Formula  Space group  Case  Functional  Remark  Result
Hg4Zn3Se2Te5  R3m  +0.8% biaxial strain in the (11-20) plane  GGA-PBEsol  -  total energy per atom referenced to zero strain 0.844 meV atom⁻¹; mean biaxial stress (tension positive) 0.590 GPa
InSb (indium antimonide)  -  +2% uniaxial strain along [110], other dimensions held  r²SCAN  -  total energy per atom referenced to zero strain 3.161 meV atom⁻¹; σ (uniaxial, tension positive) 1.447 GPa
Cu2SiS3  Cmc2_1  -1% biaxial strain in the (001) plane  GGA-PBEsol  -  total energy per atom referenced to zero strain 1.974 meV atom⁻¹; mean biaxial stress (tension positive) -1.871 GPa
antifluorite lithium oxide  -  +1% uniaxial strain along [001]  PBEsol+D3(BJ)  -  total energy per atom referenced to zero strain 0.492 meV atom⁻¹; σ (uniaxial, tension positive) 2.033 GPa
ZnAsS3  C2/m  +0.5% biaxial strain in the (001) plane  r2SCAN+D3(BJ)  -  total energy per atom referenced to zero strain 0.493 meV atom⁻¹; mean biaxial stress (tension positive) 0.756 GPa
trigonal selenium  -  +1.5% uniaxial strain along [1-100]  r2SCAN+rVV10  doubtful: it relaxed to a cell whose proportions differ from the given one's by over 8%  total energy per atom referenced to zero strain 0.205 meV atom⁻¹; σ (uniaxial, tension positive) 0.162 GPa
SC16 GaAs  Pa-3  +1% uniaxial strain along [001]  r2SCAN50  -  total energy per atom referenced to zero strain 1.093 meV atom⁻¹; σ (uniaxial, tension positive) 1.591 GPa
Si3Se4  Pbam  +0.8% uniaxial strain along [010]  GGA-PBEsol  doubtful: it relaxed to a cell whose proportions differ from the given one's by over 8%  total energy per atom referenced to zero strain 0.337 meV atom⁻¹; σ (uniaxial, tension positive) 0.739 GPa
Ga2AlP2As  Cm  +0.8% uniaxial strain along [100]  r²SCAN  -  total energy per atom referenced to zero strain 0.572 meV atom⁻¹; σ (uniaxial, tension positive) 1.084 GPa
BiSb3O8  C2  +3% biaxial strain in the (001) plane  r²SCAN  -  total energy per atom referenced to zero strain 16.76 meV atom⁻¹; mean biaxial stress (tension positive) 6.609 GPa
Li5CuO4  C2/m  -0.5% biaxial strain in the (100) plane  MACE-MPA-0 (machine-learned potential)  -  total energy per atom referenced to zero strain 0.234 meV atom⁻¹; mean biaxial stress (tension positive) -0.744 GPa
ordered CaS0.5Se0.5  R-3m  +1.5% biaxial strain in the (0001) plane  r²SCAN  -  total energy per atom referenced to zero strain 3.539 meV atom⁻¹; mean biaxial stress (tension positive) 1.585 GPa
CsInBr2  R-3m  +2.25% biaxial strain in the (0001) plane, other dimensions held  rev-vdW-DF2  -  total energy per atom referenced to zero strain 4.185 meV atom⁻¹; mean biaxial stress (tension positive) 0.665 GPa
3R beta-CuCNS  R3m  +1% uniaxial strain along [11-20]  optPBE-vdW  -  total energy per atom referenced to zero strain 0.141 meV atom⁻¹; σ (uniaxial, tension positive) 0.318 GPa
Ta2WSiC4  P3m1  +1.6% biaxial strain in the (0001) plane  MACE-MPA-0 (machine-learned potential)  -  total energy per atom referenced to zero strain 4.610 meV atom⁻¹; mean biaxial stress (tension positive) 3.656 GPa
CdTe (cadmium telluride)  -  +1% biaxial strain in the (111) plane  r²SCAN  -  total energy per atom referenced to zero strain 1.354 meV atom⁻¹; mean biaxial stress (tension positive) 0.710 GPa
NbSbP2O10  P4mm  +1.6% biaxial strain in the (001) plane  r²SCAN  -  total energy per atom referenced to zero strain 7.318 meV atom⁻¹; mean biaxial stress (tension positive) 6.158 GPa
AgGaTe2  I-42d  -2.25% uniaxial strain along [110]  optB88-vdW  -  total energy per atom referenced to zero strain 2.617 meV atom⁻¹; σ (uniaxial, tension positive) -0.940 GPa
ordered In0.5Al0.5N  R3m  +1.5% biaxial strain in the (10-10) plane  SevenNet-0 (machine-learned potential)  -  total energy per atom referenced to zero strain 5.484 meV atom⁻¹; mean biaxial stress (tension positive) 4.341 GPa
CaMg2Sb2  P-3m1  +1.5% uniaxial strain along [11-20], other dimensions held  SG4  -  total energy per atom referenced to zero strain 1.527 meV atom⁻¹; σ (uniaxial, tension positive) 1.191 GPa
AlBAs2  P-4m2  -0.75% biaxial strain in the (001) plane  optB88-vdW  -  total energy per atom referenced to zero strain 1.104 meV atom⁻¹; mean biaxial stress (tension positive) -1.280 GPa
zinc-blende beryllium oxide  -  +3% biaxial strain in the (001) plane, other dimensions held  Tersoff (force field)  -  total energy per atom referenced to zero strain 19.97 meV atom⁻¹; mean biaxial stress (tension positive) 13.59 GPa
alpha-boron  -  -2.4% biaxial strain in the (0001) plane  OFR2  -  total energy per atom referenced to zero strain 15.92 meV atom⁻¹; mean biaxial stress (tension positive) -14.90 GPa
Ti3Ir2NiAl3  P-62m  +4.5% biaxial strain in the (0001) plane  MACE-MPA-0 (machine-learned potential)  -  total energy per atom referenced to zero strain 40.98 meV atom⁻¹; mean biaxial stress (tension positive) 9.617 GPa
Be3ZnS2Se2  R3m  -4.5% biaxial strain in the (0001) plane, other dimensions held  GGA-PBEsol  -  total energy per atom referenced to zero strain 45.74 meV atom⁻¹; mean biaxial stress (tension positive) -10.67 GPa
AlBP2  Pmn2_1  +1.5% uniaxial strain along [100]  PET-OMat-S (machine-learned potential)  -  total energy per atom referenced to zero strain 2.004 meV atom⁻¹; σ (uniaxial, tension positive) 2.681 GPa
CaZn7O8  P3m1  +0.75% biaxial strain in the (10-10) plane  GGA-PBEsol  -  total energy per atom referenced to zero strain 0.671 meV atom⁻¹; mean biaxial stress (tension positive) 1.168 GPa
ordered AlP0.4As0.6  I-4m2  -2% biaxial strain in the (110) plane  GFN1-xTB (tight binding)  -  total energy per atom referenced to zero strain 5.016 meV atom⁻¹; mean biaxial stress (tension positive) -1.921 GPa
ordered Ga0.75Al0.25Sb  Amm2  +1.2% uniaxial strain along [001]  GGA-PBEsol  -  total energy per atom referenced to zero strain 0.744 meV atom⁻¹; σ (uniaxial, tension positive) 0.701 GPa
B2 PdAl  Pm-3m  +1.2% biaxial strain in the (001) plane  LDA  doubtful: the k-mesh, or the interpolation on it, may be too coarse  total energy per atom referenced to zero strain 0.849 meV atom⁻¹; mean biaxial stress (tension positive) 1.182 GPa
ordered Sn0.25Ge0.75  P-4m2  +1.12% shear strain between [110] and [001]  PET-MAD-S 1.6 (machine-learned potential)  -  total energy per atom referenced to zero strain 0.371 meV atom⁻¹; shear stress τ 0.402 GPa
Mg3SnS4  P4/mmm  +5.4% shear strain between [100] and [001]  CHGNet 0.3.0 (machine-learned potential)  -  total energy per atom referenced to zero strain 1.361 meV atom⁻¹; shear stress τ 0.557 GPa